DFT results

With r2SCAN, we obtain for the (201) face of C3V4 in #65 a work function of 4.25 eV.